Simulation summary

Hg3BeTe4 [I-42m] | r²SCAN with spin–orbit coupling (remark: The undoped crystal's own electrons and holes change the coefficient by 10 μV/K or more up to 10¹⁹ per cm³ at 600 K and up to 10¹⁹ at 900 K, and the second set's often at heavier doping and lower temperature too. Those values, of which some even have their sign reversed, hang on the gap, and on giving electrons and holes the same relaxation time. r2SCAN usually makes a gap too narrow. HSE06 gives these bands a gap of 0.60 eV) | undoped Seebeck coefficient at 300 K in the density-of-states scattering model -365 μV/K | undoped Seebeck coefficient at 600 K in the density-of-states scattering model -174 μV/K | undoped Seebeck coefficient at 900 K in the density-of-states scattering model -119 μV/K
CdZn3O4 [P3m1] | HSE06 with spin–orbit coupling | undoped Seebeck coefficient at 900 K in the density-of-states scattering model -924 μV/K
Y3GaC [Pm-3m] | HSE06 with spin–orbit coupling | undoped Seebeck coefficient at 300 K in the density-of-states scattering model 22 μV/K | undoped Seebeck coefficient at 600 K in the density-of-states scattering model 18 μV/K | undoped Seebeck coefficient at 900 K in the density-of-states scattering model 5 μV/K
Sb2OTe2 [C2/m] | r²SCAN with spin–orbit coupling (remark: The undoped crystal's own electrons and holes change the coefficient by 10 μV/K or more up to 10¹⁹ per cm³ at 300 K, up to 10²⁰ at 600 K and up to 10²⁰ at 900 K, and the second set's often at heavier doping and lower temperature too. Those values, of which some even have their sign reversed, hang on the gap, and on giving electrons and holes the same relaxation time. r2SCAN usually makes a gap too narrow. HSE06 gives these bands a gap of 0.35 eV) | undoped Seebeck coefficient at 300 K in the density-of-states scattering model -218 μV/K | undoped Seebeck coefficient at 600 K in the density-of-states scattering model -206 μV/K | undoped Seebeck coefficient at 900 K in the density-of-states scattering model -196 μV/K
SrCaZnAs2 [Cmc2_1] | HSE06 with spin–orbit coupling | undoped Seebeck coefficient at 600 K in the density-of-states scattering model -420 μV/K | undoped Seebeck coefficient at 900 K in the density-of-states scattering model -370 μV/K
Ag2In2TeSe3 [C2] | HSE06 with spin–orbit coupling | undoped Seebeck coefficient at 600 K in the density-of-states scattering model -715 μV/K | undoped Seebeck coefficient at 900 K in the density-of-states scattering model -471 μV/K
Ag2InF5 [Cmcm] | r²SCAN with spin–orbit coupling (remark: The undoped crystal's own electrons and holes change the coefficient by 10 μV/K or more up to 10¹⁸ per cm³ at 900 K, and the second set's often at heavier doping and lower temperature too. Those values hang on the gap, and on giving electrons and holes the same relaxation time. r2SCAN usually makes a gap too narrow. HSE06 gives these bands a gap of 2.94 eV; The holes are so heavy that they may hop rather than move in bands, which the calculation assumes) | undoped Seebeck coefficient at 900 K in the density-of-states scattering model -830 μV/K
ScSeS [P-1] | r²SCAN with spin–orbit coupling | undoped Seebeck coefficient at 900 K in the density-of-states scattering model 348 μV/K
Ag3SbS4 [Pmn2_1] | r²SCAN with spin–orbit coupling (remark: The undoped crystal's own electrons and holes change the coefficient by 10 μV/K or more up to 10¹⁸ per cm³ at 600 K and up to 10¹⁹ at 900 K, and the second set's often at heavier doping and lower temperature too. Those values, of which some even have their sign reversed, hang on the gap, and on giving electrons and holes the same relaxation time. r2SCAN usually makes a gap too narrow. HSE06 gives these bands a gap of 1.20 eV) | undoped Seebeck coefficient at 300 K in the density-of-states scattering model -843 μV/K | undoped Seebeck coefficient at 600 K in the density-of-states scattering model -408 μV/K | undoped Seebeck coefficient at 900 K in the density-of-states scattering model -259 μV/K
Sr3Si2As4 [C2/c] | HSE06 with spin–orbit coupling | undoped Seebeck coefficient at 900 K in the density-of-states scattering model -646 μV/K
AgAlTeSe [I2_12_12_1] | r²SCAN with spin–orbit coupling | undoped Seebeck coefficient at 900 K in the density-of-states scattering model -824 μV/K
CaAg2GeSe4 [I222] | HSE06 with spin–orbit coupling | undoped Seebeck coefficient at 300 K in the density-of-states scattering model -546 μV/K | undoped Seebeck coefficient at 600 K in the density-of-states scattering model -164 μV/K | undoped Seebeck coefficient at 900 K in the density-of-states scattering model -29 μV/K
Bi2Ge3Te6 [R3m] | r²SCAN with spin–orbit coupling (remark: The undoped crystal's own electrons and holes change the coefficient by 10 μV/K or more up to 10²⁰ per cm³ at 300 K, up to 10²⁰ at 600 K and up to 10²⁰ at 900 K, and the second set's often at heavier doping and lower temperature too. Those values, of which some even have their sign reversed, hang on the overlap, and on giving electrons and holes the same relaxation time. r2SCAN can close a real gap. HSE06 gives these bands no gap) | undoped Seebeck coefficient at 300 K in the density-of-states scattering model 11 μV/K | undoped Seebeck coefficient at 600 K in the density-of-states scattering model 22 μV/K | undoped Seebeck coefficient at 900 K in the density-of-states scattering model 29 μV/K
CdAsP [I2_12_12_1] | r²SCAN with spin–orbit coupling (remark: The undoped crystal's own electrons and holes change the coefficient by 10 μV/K or more up to 10¹⁸ per cm³ at 900 K, and the second set's often at heavier doping and lower temperature too. Those values hang on the gap, and on giving electrons and holes the same relaxation time. r2SCAN usually makes a gap too narrow. HSE06 gives these bands a gap of 1.16 eV) | undoped Seebeck coefficient at 600 K in the density-of-states scattering model -647 μV/K | undoped Seebeck coefficient at 900 K in the density-of-states scattering model -449 μV/K
Ba2ZrSe2S2 [I4/mmm] | r²SCAN with spin–orbit coupling (remark: The undoped crystal's own electrons and holes change the coefficient by 10 μV/K or more up to 10¹⁸ per cm³ at 600 K and up to 10¹⁹ at 900 K, and the second set's often at heavier doping and lower temperature too. Those values, of which some even have their sign reversed, hang on the gap, and on giving electrons and holes the same relaxation time. r2SCAN usually makes a gap too narrow. HSE06 gives these bands a gap of 1.03 eV) | undoped Seebeck coefficient at 300 K in the density-of-states scattering model -626 μV/K | undoped Seebeck coefficient at 600 K in the density-of-states scattering model -558 μV/K | undoped Seebeck coefficient at 900 K in the density-of-states scattering model -417 μV/K
Tl3SbS3 [R3m] | r²SCAN with spin–orbit coupling (remark: The undoped crystal's own electrons and holes change the coefficient by 10 μV/K or more up to 10¹⁸ per cm³ at 900 K, and the second set's often at heavier doping and lower temperature too. Those values hang on the gap, and on giving electrons and holes the same relaxation time. r2SCAN usually makes a gap too narrow. HSE06 gives these bands a gap of 1.58 eV) | undoped Seebeck coefficient at 900 K in the density-of-states scattering model -602 μV/K